First-principles data

| Compound | Space group | System | Functional | Remark | Result |
|---|---|---|---|---|---|
| L12 NaPb3 | - | - | WC+SOC | doubtful: the k-mesh, or the interpolation on it, may be too coarse | density of states N(E) averaged over approximately EF ± 0.2 eV 0.530 states/eV per atom |
| TaWC2 | Imm2 | - | PBE | - | density of states N(E) averaged over approximately EF ± 0.2 eV 0.569 states/eV per atom; average band velocity magnitude at EF 3.349 10⁵ m/s |
| TiMoSi2 | P21/m | -2.4% uniaxial strain along [001] | PBEsol | - | density of states N(E) averaged over approximately EF ± 0.2 eV 0.461 states/eV per atom; strain energy per atom 5.072 meV atom⁻¹; stress along the uniaxial loading direction (positive for tension) -4.901 GPa |
| PbSiBi2 | P3m1 | - | PBE | - | density of states N(E) averaged over approximately EF ± 0.2 eV 0.278 states/eV per atom; average band velocity magnitude at EF 6.548 10⁵ m/s |
| TiAl2 | Cmmm | +2% uniaxial strain along [010] | LDA | - | density of states N(E) averaged over approximately EF ± 0.2 eV 0.441 states/eV per atom; strain energy per atom 3.476 meV atom⁻¹; stress along the uniaxial loading direction (positive for tension) 3.879 GPa |
| GaSnN2 | R-3m | at 7.5 GPa | PBE | - | density of states N(E) averaged over approximately EF ± 0.2 eV 0.221 states/eV per atom; average band velocity magnitude at EF 8.452 10⁵ m/s |
| VTi3Si4 | Pmmm | -0.5% biaxial strain in the (001) plane | PBE | - | density of states N(E) averaged over approximately EF ± 0.2 eV 0.620 states/eV per atom |
| CaGa2H2 | P-3m1 | - | optB88-vdW | - | density of states N(E) averaged over approximately EF ± 0.2 eV 0.054 states/eV per atom |
| beta-strontium disilicide | - | - | WC | - | density of states N(E) averaged over approximately EF ± 0.2 eV 0.311 states/eV per atom |
| ZrSnSe4 | P2/m | -1.5% biaxial strain in the (100) plane | LDA | doubtful: the k-mesh, or the interpolation on it, may be too coarse | density of states N(E) averaged over approximately EF ± 0.2 eV 0.265 states/eV per atom |
| TiMoS4 | - | 2D sheet | PBE | - | density of states N(E) averaged over approximately EF ± 0.2 eV 0.563 states/eV per atom |
| MnCoNi2 | Pmmm | +1.5% uniaxial strain along [010], other dimensions held | LDA | - | density of states N(E) averaged over approximately EF ± 0.2 eV 1.359 states/eV per atom; average band velocity magnitude at EF 1.999 10⁵ m/s; spin polarization near the Fermi level 0.31 %; largest on-site spin moment 2.722 μB |
| Ti5Al2C3 MAX phase | - | +1.5% biaxial strain in the (0001) plane | r2SCAN | - | density of states N(E) averaged over approximately EF ± 0.2 eV 0.292 states/eV per atom; strain energy per atom 6.925 meV atom⁻¹; average in-plane stress (tensile positive) 5.643 GPa |
| IrPtSi2 | Pmn21 | -0.5% uniaxial strain along [100] | PBE | - | density of states N(E) averaged over approximately EF ± 0.2 eV 0.137 states/eV per atom; strain energy per atom 0.243 meV atom⁻¹; stress along the uniaxial loading direction (positive for tension) -1.060 GPa |
| palladium metaarsenate (PdAs2O6) | P-31m | - | LDA | - | density of states N(E) averaged over approximately EF ± 0.2 eV 0.460 states/eV per atom |
| WSnSeTe3 | P3m1 | on the lattice of WReSeTe3 | PBE+D3(BJ) | - | density of states N(E) averaged over approximately EF ± 0.2 eV 0.408 states/eV per atom |